Simulation summary

Ta2N (P-31m), F at a vacancy trap on the Ta sublattice by PBEsol on rescaled r²SCAN geometries (remark: not checked against measurements) => log10 of the vacancies per host atom needed to trap half of the F (100 °C) -36.3, log10 of the vacancies per host atom needed to trap half of the F (400 °C) -20.4, log10 of the vacancies per host atom needed to trap half of the F (800 °C) -13.0
Ni2Si (Pnma), F at a vacancy trap on the Ni sublattice, the lowest of the inequivalent Ni sites by PBEsol on rescaled r²SCAN geometries (remark: not checked against measurements) => log10 of the vacancies per host atom needed to trap half of the F (100 °C) -28.4, log10 of the vacancies per host atom needed to trap half of the F (400 °C) -15.9, log10 of the vacancies per host atom needed to trap half of the F (800 °C) -10.1
TaN (P-6m2), F at a vacancy trap on the N sublattice by PBEsol on rescaled r²SCAN geometries (remark: not checked against measurements) => log10 of the vacancies per host atom needed to trap half of the F (100 °C) -46.0, log10 of the vacancies per host atom needed to trap half of the F (400 °C) -25.9, log10 of the vacancies per host atom needed to trap half of the F (800 °C) -16.7
TiAl3 (I4/mmm), F trapped at a vacancy of Ti by RPBE on rescaled r²SCAN geometries (remark: not checked against measurements) => log10 of the vacancies per host atom needed to trap half of the F (100 °C) -22.8, log10 of the vacancies per host atom needed to trap half of the F (400 °C) -13.2, log10 of the vacancies per host atom needed to trap half of the F (800 °C) -8.7
RuSi (Pm-3m), F at a vacancy trap on the Ru sublattice by r²SCAN+rVV10 on rescaled r²SCAN geometries (remark: not checked against measurements) => log10 of the vacancies per host atom needed to trap half of the F (100 °C) -39.6, log10 of the vacancies per host atom needed to trap half of the F (400 °C) -22.6, log10 of the vacancies per host atom needed to trap half of the F (800 °C) -14.8
TiSi2 (Cmcm), F at a vacancy trap on the Ti sublattice by r2SCAN meta-GGA (remark: not checked against measurements) => log10 of the vacancies per host atom needed to trap half of the F (100 °C) -24.4, log10 of the vacancies per host atom needed to trap half of the F (400 °C) -13.8, log10 of the vacancies per host atom needed to trap half of the F (800 °C) -8.9
IrAl (Pm-3m), F trapped at a vacancy of Ir by PBEsol on rescaled r²SCAN geometries (remark: not checked against measurements; the real crystal is probably full of vacancies, unlike this ideal one) => log10 of the vacancies per host atom needed to trap half of the F (100 °C) -49.8, log10 of the vacancies per host atom needed to trap half of the F (400 °C) -28.1, log10 of the vacancies per host atom needed to trap half of the F (800 °C) -18.0
Ti (P63/mmc), bound vacancy–fluorine pair by r²SCAN+rVV10 on rescaled r²SCAN geometries (remark: not checked against measurements) => log10 of the vacancies per host atom needed to trap half of the F (100 °C) -9.4, log10 of the vacancies per host atom needed to trap half of the F (400 °C) -5.6, log10 of the vacancies per host atom needed to trap half of the F (800 °C) -3.8
TiSi (Pnma), F at a vacancy trap on the Ti sublattice by r2SCAN meta-GGA (remark: not checked against measurements) => log10 of the vacancies per host atom needed to trap half of the F (100 °C) -20.2, log10 of the vacancies per host atom needed to trap half of the F (400 °C) -11.5, log10 of the vacancies per host atom needed to trap half of the F (800 °C) -7.5
Cu (Fm-3m), F trapped at a vacancy by RPBE on rescaled r²SCAN geometries (remark: not checked against measurements; it has a very soft mode at the vacancy, so its vibrations are rough) => log10 of the vacancies per host atom needed to trap half of the F (100 °C) -27.5, log10 of the vacancies per host atom needed to trap half of the F (400 °C) -16.1, log10 of the vacancies per host atom needed to trap half of the F (800 °C) -10.9
Ta (Im-3m), bound vacancy–fluorine pair by PBEsol on rescaled r²SCAN geometries (remark: not checked against measurements) => log10 of the vacancies per host atom needed to trap half of the F (100 °C) -29.3, log10 of the vacancies per host atom needed to trap half of the F (400 °C) -16.4, log10 of the vacancies per host atom needed to trap half of the F (800 °C) -10.4
Ru2Al3 (I4/mmm), F trapped at a vacancy of Al, the lowest of the inequivalent Al sites by PBEsol on rescaled r²SCAN geometries (remark: not checked against measurements) => log10 of the vacancies per host atom needed to trap half of the F (100 °C) -24.1, log10 of the vacancies per host atom needed to trap half of the F (400 °C) -13.6, log10 of the vacancies per host atom needed to trap half of the F (800 °C) -8.7
Al3Sc (Pm-3m), F at a vacancy trap on the Sc sublattice by r²SCAN+rVV10 on rescaled r²SCAN geometries (remark: not checked against measurements) => log10 of the vacancies per host atom needed to trap half of the F (100 °C) -13.2, log10 of the vacancies per host atom needed to trap half of the F (400 °C) -7.5, log10 of the vacancies per host atom needed to trap half of the F (800 °C) -4.8
RhAl (Pm-3m), F at a vacancy trap on the Al sublattice by r²SCAN+rVV10 on rescaled r²SCAN geometries (remark: not checked against measurements) => log10 of the vacancies per host atom needed to trap half of the F (100 °C) -22.9, log10 of the vacancies per host atom needed to trap half of the F (400 °C) -13.1, log10 of the vacancies per host atom needed to trap half of the F (800 °C) -8.6
TiAl (P4/mmm), F at a vacancy trap on the Al sublattice by r2SCAN meta-GGA (remark: not checked against measurements; run without spin, though r2SCAN would give the crystal moments) => log10 of the vacancies per host atom needed to trap half of the F (100 °C) -27.6, log10 of the vacancies per host atom needed to trap half of the F (400 °C) -15.5, log10 of the vacancies per host atom needed to trap half of the F (800 °C) -9.9
TiAlN2 (I41/amd), F at a vacancy trap on the Al sublattice by PBEsol on rescaled r²SCAN geometries (remark: not checked against measurements; the lone vacancy reconstructs, with one Ti atom moved from its own site to a site of Al) => log10 of the vacancies per host atom needed to trap half of the F (100 °C) -15.6, log10 of the vacancies per host atom needed to trap half of the F (400 °C) -8.7, log10 of the vacancies per host atom needed to trap half of the F (800 °C) -5.5
IrO2 (P42/mnm), F trapped at a vacancy of O by r2SCAN meta-GGA (remark: not checked against measurements) => log10 of the vacancies per host atom needed to trap half of the F (100 °C) -73.6, log10 of the vacancies per host atom needed to trap half of the F (400 °C) -40.8, log10 of the vacancies per host atom needed to trap half of the F (800 °C) -25.6
Ti2N (P42/mnm), F at a vacancy trap on the Ti sublattice by r2SCAN meta-GGA (remark: not checked against measurements) => log10 of the vacancies per host atom needed to trap half of the F (100 °C) -18.0, log10 of the vacancies per host atom needed to trap half of the F (400 °C) -10.2, log10 of the vacancies per host atom needed to trap half of the F (800 °C) -6.5
HfN (Fm-3m), F trapped at a vacancy of N by PBEsol on rescaled r²SCAN geometries (remark: not checked against measurements) => log10 of the vacancies per host atom needed to trap half of the F (100 °C) -37.6, log10 of the vacancies per host atom needed to trap half of the F (400 °C) -21.5, log10 of the vacancies per host atom needed to trap half of the F (800 °C) -14.1
CoAl (Pm-3m), F at a vacancy trap on the Co sublattice by r2SCAN meta-GGA (remark: not checked against measurements; run without spin, though r2SCAN would give the crystal moments) => log10 of the vacancies per host atom needed to trap half of the F (100 °C) -39.1, log10 of the vacancies per host atom needed to trap half of the F (400 °C) -22.1, log10 of the vacancies per host atom needed to trap half of the F (800 °C) -14.3
CuAl2 (I4/mcm), F at a vacancy trap on the Al sublattice by RPBE on rescaled r²SCAN geometries (remark: not checked against measurements) => log10 of the vacancies per host atom needed to trap half of the F (100 °C) -9.4, log10 of the vacancies per host atom needed to trap half of the F (400 °C) -5.6, log10 of the vacancies per host atom needed to trap half of the F (800 °C) -3.8
Ni3Al (Pm-3m), F trapped at a vacancy of Al by r²SCAN+rVV10 on rescaled r²SCAN geometries (remark: not checked against measurements; run without spin, though r2SCAN would give the crystal moments) => log10 of the vacancies per host atom needed to trap half of the F (100 °C) -36.4, log10 of the vacancies per host atom needed to trap half of the F (400 °C) -21.3, log10 of the vacancies per host atom needed to trap half of the F (800 °C) -14.2
Ni3Si (Pm-3m), F trapped at a vacancy of Si by r²SCAN+rVV10 on rescaled r²SCAN geometries (remark: not checked against measurements; it has a very soft mode at the vacancy, so its vibrations are rough) => log10 of the vacancies per host atom needed to trap half of the F (100 °C) -43.2, log10 of the vacancies per host atom needed to trap half of the F (400 °C) -24.9, log10 of the vacancies per host atom needed to trap half of the F (800 °C) -16.4
ScAl (Pm-3m), F trapped at a vacancy of Sc by PBEsol on rescaled r²SCAN geometries (remark: not checked against measurements) => log10 of the vacancies per host atom needed to trap half of the F (100 °C) -4.8, log10 of the vacancies per host atom needed to trap half of the F (400 °C) -3.0, log10 of the vacancies per host atom needed to trap half of the F (800 °C) -2.1